First-principles data

1. cubic perovskite BaMoO₃: HSE12s+SOC softest optical mode frequency at q = 0 (negative if unstable) 148.8 1/cm
2. yttrium gold selenide (YAuSe₂) [R3̄m, rhombohedral]: PET-OMat-S (machine-learned potential) softest optical mode frequency at q = 0 (negative if unstable) 52.60 1/cm
3. yttrium platinum germanide (YPtGe₃) [I4mm, tetragonal]: PBEsol softest optical mode frequency at q = 0 (negative if unstable) 54.34 1/cm, phonon contribution to the basal-plane electrical resistivity at 300 K 35.52 μΩ·cm, phonon-limited resistivity along the c axis at 300 K 98.58 μΩ·cm, λ 0.808, electron mean free path at 300 K 4.489 nm
4. MnFeIn₂ intermetallic [Fm3̄m, cubic]: PET-OMat-S (machine-learned potential) softest optical mode frequency at q = 0 (negative if unstable) 116.3 1/cm
5. V4CrMo3 [Fmmm]: r²SCAN softest optical mode frequency at q = 0 (negative if unstable) 172.3 1/cm
6. SrGe₂Bi [P4/mmm, tetragonal]: HSE06 softest optical mode frequency at q = 0 (negative if unstable) -82.35 1/cm
7. pearl ash [P6₃/mcm, hexagonal]: PBEsol softest optical mode frequency at q = 0 (negative if unstable) 59.99 1/cm
8. strontium silver magnesium phosphide (Sr₃Ag₂Mg₂P₄) [P3̄m1, trigonal], -2% biaxial strain parallel to (101̄0): PBEsol softest optical mode frequency at q = 0 (negative if unstable) 59.13 1/cm
9. CeFeGe3 [I4mm], -1% uniaxial strain along [001]: PBEsol softest optical mode frequency at q = 0 (negative if unstable) 108.2 1/cm
10. ordered ScTlS₀.₅Se₁.₅ [P3m1, trigonal]: r²SCAN softest optical mode frequency at q = 0 (negative if unstable) 33.19 1/cm, direction-averaged optical dielectric constant 8.596, direction-averaged n(0) 2.932
11. NbVPt₂ intermetallic [P4/mmm, tetragonal]: PBEsol softest optical mode frequency at q = 0 (negative if unstable) 87.54 1/cm
12. ScRhPt₂ intermetallic [P4/mmm, tetragonal], +1% uniaxial deformation along [100]: r²SCAN softest optical mode frequency at q = 0 (negative if unstable) 117.2 1/cm
13. KLaTi2O6 [C2/m], -1% uniaxial strain along [010]: PBEsol softest optical mode frequency at q = 0 (negative if unstable) 42.12 1/cm, direction-averaged optical dielectric constant 3.768, direction-averaged n(0) 1.941
14. zirconium platinum aluminum antimonide (Zr₂Pt₂AlSb) [I4̄2d, tetragonal]: PET-OMat-S (machine-learned potential) softest optical mode frequency at q = 0 (negative if unstable) 97.96 1/cm
15. Au5Sn [R32], at 20 GPa: vdW-DF-cx softest optical mode frequency at q = 0 (negative if unstable) 70.85 1/cm
16. RbAcS2 [P63/mmc]: SevenNet-0 (machine-learned potential) softest optical mode frequency at q = 0 (negative if unstable) 24.41 1/cm
17. Hg2Zn2Se3Te [P-4m2]: Stillinger-Weber (force field) softest optical mode frequency at q = 0 (negative if unstable) 42.01 1/cm
18. NbRu3 [P63/mmc], on the lattice of VRu3: SevenNet-l3i5 (machine-learned potential) softest optical mode frequency at q = 0 (negative if unstable) 73.41 1/cm
19. InGaB2N4 [Amm2], +1.2% uniaxial strain along [010]: r²SCAN softest optical mode frequency at q = 0 (negative if unstable) 62.33 1/cm, direction-averaged optical dielectric constant 5.911, direction-averaged n(0) 2.431
20. sodium indium chloride (NaIn₂Cl₃) [Immm, orthorhombic]: PBEsol softest optical mode frequency at q = 0 (negative if unstable) -44.27 1/cm, direction-averaged optical dielectric constant 5.038, direction-averaged n(0) 2.244
21. sinoite (disilicon dinitride oxide): PBEsol softest optical mode frequency at q = 0 (negative if unstable) 177.9 1/cm, average κ_L at 300 K 75.91 W/mK, isotopically pure lattice thermal conductivity κ_pure at 300 K, averaged over x, y and z 77.04 W/mK
22. Sc₂Ru₃Pt intermetallic [R3̄m, rhombohedral]: r²SCAN softest optical mode frequency at q = 0 (negative if unstable) 76.90 1/cm
23. ordered Cs₁.₅K₀.₅Te [P4̄m2, tetragonal]: PBEsol softest optical mode frequency at q = 0 (negative if unstable) 36.69 1/cm, direction-averaged optical dielectric constant 3.646, direction-averaged n(0) 1.909
24. lead aluminum tantalum oxide (Pb₂AlTaO₆) [Fm3̄m, cubic], -1% biaxial strain parallel to (001): PBEsol softest optical mode frequency at q = 0 (negative if unstable) -52.51 1/cm
25. Cs₃VO₂S₂ [Imm2, orthorhombic]: r²SCAN (remark: doubtful: it relaxed to a cell whose proportions differ from the given one's by over 8%) softest optical mode frequency at q = 0 (negative if unstable) -64.16 1/cm, direction-averaged optical dielectric constant 3.136, direction-averaged n(0) 1.771
26. HfPb₂ intermetallic [P4/nmm, tetragonal], cell parameters taken from HfSb₂: PBEsol softest optical mode frequency at q = 0 (negative if unstable) 34.51 1/cm
27. V2Ir3 [I4/mmm]: PBEsol softest optical mode frequency at q = 0 (negative if unstable) 71.57 1/cm
28. ordered Mg₀.₄Zn₀.₆S₀.₂Se₀.₈ [R3m, rhombohedral]: PET-OMat-S (machine-learned potential) softest optical mode frequency at q = 0 (negative if unstable) 31.18 1/cm, average κ_L at 300 K 9.909 W/mK, basal-plane (⊥ c) lattice thermal conductivity at T = 300 K 11.48 W/mK, lattice thermal conductivity κ_L along c at 300 K 6.763 W/mK, isotopically pure lattice thermal conductivity κ_pure at 300 K, averaged over x, y and z 10.34 W/mK
29. ordered Si₀.₅Ge₀.₅O₂ [P1, triclinic], at p = 6 GPa: r²SCAN softest optical mode frequency at q = 0 (negative if unstable) 88.15 1/cm
30. cesium lithium palladium fluoride (CsLiPdF₆) [P312, trigonal]: SOGGA softest optical mode frequency at q = 0 (negative if unstable) 49.31 1/cm
31. ilmenite-type MgGeO3 [R-3], -1% uniaxial strain along [0001]: r²SCAN softest optical mode frequency at q = 0 (negative if unstable) 206.6 1/cm, direction-averaged optical dielectric constant 3.383, direction-averaged n(0) 1.839, birefringence (n_e − n_o) -0.087; vs measured: unstrained MgGeO3 (phase not stated): refractive index = 1.741 (at 589 nm, least principal value)
32. platinum nickel silicide (PtNiSi) [P3m1, trigonal]: HSE06 softest optical mode frequency at q = 0 (negative if unstable) 100.6 1/cm